a substitutional fluorine impurity (F_O) in amorphous In-Ga-Zn-O of composition In:Ga:Zn = 2:1:2 (mean of the values at the individual sites) was studied in HSE06 (remark: a learned potential made the glass; not checked against measurements; a lower hop is often missed; one hop doesn't show how mobile it is), where its minimum hopping barrier Eb of F in charge state +1 equals 1.46 eV.